## vacancy-ordered double perovskite potassium hexabromopalladate(IV), temperature: 300, doping: 20
scattering in proportion to the density of states in r²SCAN results
Seebeck coefficient with 10²⁰ electrons per cm³ at 300 K, with scattering in proportion to the density of states: -68 μV/K
Seebeck coefficient with 10²⁰ holes per cm³ at 300 K, with scattering in proportion to the density of states: 278 μV/K